Computed values

Within RPA+rSE@PBEsol//r2SCAN+rVV10, HfCl<sub>4</sub> on alpha-cristobalite SiO<sub>2</sub>(101) bearing 4.9 surface Si-H bonds per nm² (molecular adsorbate, areal density 0.61 nm⁻²) (remark: not checked against measurements) is found to have an adsorption energy (negative if bound) of -0.38 eV.

Within HSE06-D3//r2SCAN+rVV10, MeSO3H adsorbed on Si(100)-(2×1), with one Cl on each dimer atom (molecular adsorbate, areal density 0.85 nm⁻²) (remark: not checked against measurements) is found to have an adsorption energy (negative if bound) of -0.32 eV.